Simulation summary

With r2SCAN, we obtain for O_N in the TaN(001)/a-HfO<sub>2</sub>/TaN(001) stack (outermost electrode layer at interface 1, site coordinated by 1 Hf + 5 Ta, 8.0×10¹³ cm⁻²) (remark: one site in one model) a nearest-neighbour distance of the O atom (O–Hf) of 2.2 Å and a Bader effective charge of the O atom (negative = electrons gained) of -1.43 e.